initially bare bixbyite In2O3(111), after adsorbing 10.1 HBr per nm², 1.78 nm² cell; r2SCAN+rVV10 (remark: a rebuilt layer, which a real surface needn't reach; from a provisional projection); mean Br-In ICOHP (added Br bonded to 1 In) -4.78 eV; mean Br-In bond order ICOBI (added Br bonded to 1 In) 0.75
restructured amorphous InGaZnO4 bearing OH groups, of which 1.7 per nm² have been replaced with bromine, 1.16 nm² cell; r2SCAN+rVV10 (remark: from a provisional projection; one patch of a glass that a learned potential made); mean Br-In ICOHP (added Br bonded to 1 In) -5.00 eV; mean Br-In bond order ICOBI (added Br bonded to 1 In) 0.74